First-principles data

Within DFT-r2SCAN, CsNaMn₂As₂ (P4mm, #99) is found to have a mean atomic volume of 27 Å^3/atom.